{"compound": "Ta(CH₃O)(NH₂) adsorbed on the N-terminated (101̄1) surface of ε-TaN", "method": "r²SCAN+rVV10//rev-vdW-DF2", "remark": "the same calculation in rev-vdW-DF2 missed its lab check", "energy of formation from Ta(s), CH₄(g), H₂O(g), NH₃(g) and H₂(g) [eV]": -1.95}
{"compound": "interstitial hydrogen near the interface between amorphous HfO₂ and the underlying amorphous InGaZnO₄", "system": "5.8 Å into the amorphous InGaZnO4 from interface 1, bonded to 1 O at charge +1, bonded to 1 Ga + 1 In + 1 Zn at charge -1, Fermi level at the VBM of amorphous InGaZnO4, against H2 molecules", "method": "r²SCAN", "remark": "one site in one model; its depth differs with its charge; not checked against measurements", "E_form(q = -1) [eV]": 2.82}
{"compound": "a Ge vacancy near the interface of Al2O3 on Ge(001)", "system": "4.7 Å into the Ge from interface 1, the upper (001) face of Ge against Al2O3, at a site bonded to 4 Ge, Fermi level at the VBM of Ge, against Ge", "method": "r²SCAN", "remark": "one site in one model; includes a wider rearrangement of the stack; not converged with the cell's size; not checked against measurements", "E_form(q = -4) [eV]": 3.32}
{"compound": "H interstitial near the interface of pseudomorphic Al₀.₂₅Ga₀.₇₅As with GaAs(001)", "system": "2.8 Å into the Al0.25Ga0.75As from interface 1, bonded to 1 As + 1 Ga at charge +1, bonded to 1 Al at charge -1, Fermi level at the VBM of GaAs, against H2 molecules", "method": "r²SCAN", "remark": "one site in one model; its depth differs with its charge; not checked against measurements", "E_form(q = +1) [eV]": 0.99}
{"compound": "substitutional W on the Si site near the Si₃N₄ surface covered with SiO₂", "system": "1.2 Å into the amorphous SiO2 from interface 2, at a site bonded to 1 N + 3 O, Fermi level at the VBM of amorphous Si3N4, against bcc W and Si", "method": "HSE06", "remark": "one site in one model; a hybrid's energy for a metal is a doubtful reference; not checked against measurements", "E_form(q = +2) [eV]": 3.07, "E_form(q = +1) [eV]": 2.71, "E_form(q = 0) [eV]": 4.48}
{"compound": "Ti(CH₃) adsorbate on a Si/Ti-terminated (131) slab of C54-type TiSi₂ (bulk axes a < b < c)", "method": "r²SCAN+rVV10//rev-vdW-DF2", "remark": "the same calculation in rev-vdW-DF2 missed its lab check", "energy of formation from Ti(s), CH₄(g) and H₂(g) [eV]": -0.18}
{"compound": "CH₂OH_ad on the ruthenium (0001) facet already bearing Cp ligands at a surface density of 1.3 nm⁻²", "system": "surface cell area 1.59 nm²", "method": "RPBE//rev-vdW-DF2", "remark": "the same calculation in rev-vdW-DF2 missed its lab check on clean surfaces", "formation energy taking CH₄(g), H₂O(g) and H₂(g) as reference states [eV]": 1.82}
{"compound": "CHCHCCHCHCHO* on Rh(100)", "method": "RPBE//rev-vdW-DF2", "remark": "the same calculation in rev-vdW-DF2 missed its lab check", "formation energy taking CH₄(g), H₂O(g) and H₂(g) as reference states [eV]": 7.75}
{"compound": "Si occupying one C site near the interface between (11̄00)-oriented 4H-SiC and its SiO₂ overlayer", "system": "1.0 Å into the 4H-SiC from interface 2, at a site bonded to 4 Si, Fermi level at the VBM of 4H-SiC, against Si and graphite", "method": "r²SCAN", "remark": "one site in one model; its rebonding leaves an atom further out short of a bond; not checked against measurements", "E_form(q = +2) [eV]": 4.21}
{"compound": "near-interface V_Ga at SiO₂/GaN(11̄00)", "system": "6.2 Å into the GaN from interface 2, at a site bonded to 4 N, Fermi level at the VBM of GaN, against α-Ga", "method": "HSE06", "remark": "one site in one model; a hybrid's energy for a metal is a doubtful reference; not checked against measurements", "E_form(q = 0) [eV]": 7.85, "E_form(q = -1) [eV]": 9.26, "E_form(q = -2) [eV]": 11.21, "E_form(q = -3) [eV]": 13.62}
{"compound": "SiHI2 adsorbed on Co/Si-terminated CoSi(100) precovered with 13.7 Si per nm²", "system": "1.17 nm² cell", "method": "optB88-vdW//rev-vdW-DF2", "remark": "the same calculation in rev-vdW-DF2 missed its lab check on clean surfaces", "formation energy taking HI(g), SiH₄(g) and H₂(g) as reference states [eV]": -2.63, "E_ads − E_ads(clean surface), positive if weaker [eV]": 1.03}
{"compound": "CH3CH(CH2)N adsorbed on Co/Si-terminated CoSi2(110)", "method": "rev-vdW-DF2", "remark": "this method missed its lab check", "formation energy taking CH₄(g), NH₃(g) and H₂(g) as reference states [eV]": 1.66}